DFT results

HSEsol run on In15SbSe16Te8 (space group Cm) finished: ΔHf = -0.51 eV per atom
r2SCANh run on MgAl2GeN4 (space group I-42m) finished: calculated Eg^dir = 4.75 eV, calculated electronic band gap Eg with SOC included = 4.74 eV, D_calc = 3.92 g/cm3, energy relative to the most stable decomposition products = 40 meV/atom